Calculated properties

- Ba$_{2}$Cm(BO$_{3}$)$_{2}$Cl in P2$_{1}$/m: DFT-r2SCAN ΔE$_{f}$ -3.1 eV per atom